Simulation summary

formula; symmetry; case; theory; remark; result; experiment
cubic Pt3 V1; Pm-3m; -; DFT-r2SCAN; -; "density of states within about 0.2 eV of the Fermi level 0.908 states/eV per atom; mean Fermi velocity 3.162 10⁵ m/s; spin polarisation near the Fermi level 57.87 %; largest spin moment on one atom 1.752 μB"; Pt3 V1 (phase not stated): ordered moment 1 μB (for V, 1.7 K, atomically ordered)
orthorhombic B2 Co1 Mn3; Fmm2; in the PdMn3B2 lattice; r2SCAN-L; -; "density of states within about 0.2 eV of the Fermi level 0.798 states/eV per atom; spin polarisation near the Fermi level -17.27 %; largest spin moment on one atom 2.970 μB"; -
orthorhombic Al3 Cu1 Rh2; Cmmm; -; DFT-HSE06; -; density of states within about 0.2 eV of the Fermi level 0.340 states/eV per atom; -
Ca2AlN4; I4/mmm; -; DFT-HSE06; -; density of states within about 0.2 eV of the Fermi level 0.591 states/eV per atom; -
cubic Al1 Cu1 Ni1 Zr1; F-43m; ε_biax = +0.75% in the (001) plane; DFT-r2SCAN; -; "density of states within about 0.2 eV of the Fermi level 0.424 states/eV per atom; mean Fermi velocity 3.844 10⁵ m/s; energy relative to the unstrained cell 0.817 meV/atom; mean in-plane stress, positive in tension 1.308 GPa"; -
Sc3CoPt2; P4/mmm; -; LDA+SOC; -; "density of states within about 0.2 eV of the Fermi level 0.657 states/eV per atom; largest spin moment on one atom 0.005 μB"; -
CaAg3Si2; Cmmm; -; DFT-PBEsol; -; "density of states within about 0.2 eV of the Fermi level 0.306 states/eV per atom; shear modulus (Hill average) 38.45 GPa; Young's modulus (Hill average) 100.7 GPa; Drude plasma energy (mean over directions) 5.862 eV; resistivity times mean free path, ρλ (mean over directions) 13.18 10⁻¹⁶ Ω m²; Poisson's ratio (Hill average) 0.309"; -
orthorhombic Ba1 Ca1 Fe1 O5 Sr1; Imm2; -; DFT-PBEsol; -; "density of states within about 0.2 eV of the Fermi level 0.410 states/eV per atom; spin polarisation near the Fermi level -88.62 %; largest spin moment on one atom 2.248 μB"; -
NbFe5; F-43m; at 6 GPa; DFT-PBEsol; -; "density of states within about 0.2 eV of the Fermi level 1.191 states/eV per atom; spin polarisation near the Fermi level -41.19 %; largest spin moment on one atom 2.641 μB"; -
tetragonal Au2 Ca1 Ge2; I4/mmm; in the CaPd2Ge2 lattice; DFT-PBEsol; -; "density of states within about 0.2 eV of the Fermi level 0.267 states/eV per atom; Drude plasma energy (mean over directions) 5.779 eV; Drude plasma energy (in the basal plane) 5.345 eV; Drude plasma energy (along c) 6.562 eV; resistivity times mean free path, ρλ (mean over directions) 14.38 10⁻¹⁶ Ω m²; resistivity times mean free path, ρλ (in the basal plane) 16.64 10⁻¹⁶ Ω m²"; -
tetragonal ordered Nb0.5Ta0.5Al3; P4/mmm; -; vdW-DF-cx; doubtful: the average over energy may be far from the value at the Fermi level itself, and can even change the other way; density of states within about 0.2 eV of the Fermi level 0.141 states/eV per atom; -
monoclinic Ag1 Mo1 Ta1 W1; Pm; -; r2SCAN+rVV10; -; "density of states within about 0.2 eV of the Fermi level 0.759 states/eV per atom; mean Fermi velocity 3.580 10⁵ m/s"; -
Pd3NiSi2; P-4m2; -; DFT (LDA); doubtful; density of states within about 0.2 eV of the Fermi level 0.542 states/eV per atom; -
monoclinic ordered TiSi0.75Ge0.25; C2/m; -; DFT-HSE06; -; density of states within about 0.2 eV of the Fermi level 0.381 states/eV per atom; -
monoclinic Al1 Zn2; C2/m; in the Au2Al lattice; N12; -; density of states within about 0.2 eV of the Fermi level 0.340 states/eV per atom; -
monoclinic Al3 Mo1 W2; P2/m; -; DFT-r2SCAN; -; density of states within about 0.2 eV of the Fermi level 0.534 states/eV per atom; -